DFT results

Formula & Space group & System & Theory & Remark & Electron effective mass [m_e] \\
\hline
alpha-sodium disulfide & P$\bar{6}$2m, hexagonal & -2% uniaxial strain along [1-100] & PBE+D4 & - & 0.38 \\
Al2GaInO6 & Cm & +1% biaxial strain in the (001) plane & WC & - & 0.29 \\
WS2 & - & sheet & MS2 & - & 0.31 \\
NaMgHBr2 & Pmmm & - & PBEsol+D3(BJ) & doubtful & 0.37 \\
InGaO3 & Cm & - & r2SCAN & - & 0.21 \\
scandium gallium aluminum nitride Sc$_{3}$GaAl$_{2}$N$_{6}$ & Cm, monoclinic & - & r2SCAN & - & 1.09 \\
Cs2HfS3 & P21/m & -1.5% uniaxial strain along [001] & GLLB-SC & - & 0.82 \\
Ba$_{4}$ZrTiSn$_{2}$O$_{12}$ & I4/mmm, tetragonal & +2% biaxial strain in the (100) plane, other dimensions held & PBEsol & - & 0.29 \\
Mg$_{2}$SSe & P4/mmm, tetragonal & -0.75% uniaxial strain along [110] & r2SCAN & - & 0.33 \\
GaAlO3 & R3m & +1.6% biaxial strain in the (11-20) plane, other dimensions held & PBE & - & 0.27 \\
ScAlO3 & - & sheet & LAK & - & 0.74 \\
lutetium tantalum oxide LuTa$_{3}$O$_{9}$ & P2$_{1}$/m, monoclinic & -0.75% biaxial strain in the (100) plane & r2SCAN & doubtful & 1.09 \\
Sn3S5Se & P3m1 & - & GLLB-SC & - & 0.40 \\
WSSe & P$\bar{6}$m2, hexagonal & -3% biaxial strain in the (0001) plane & LDA+SOC & - & 0.40 \\
yttrium hafnium titanium oxide Y$_{2}$HfTiO$_{7}$ & Cm, monoclinic & +1% biaxial strain in the (100) plane & PBEsol & doubtful: the k-points may have missed a band edge, or a crossing of bands & 4.23 \\
mercury cadmium telluride HgCd$_{4}$Te$_{5}$ & I$\bar{4}$, tetragonal & on the lattice of HgZn4Te5 & PBEsol & - & 0.06 \\